Q: What does DFT-HSE06 give for the (11-20) surface of Ti2VC (space group P63/mmc) (4.4 Å film)?
A: The work function φ is 3.34 eV.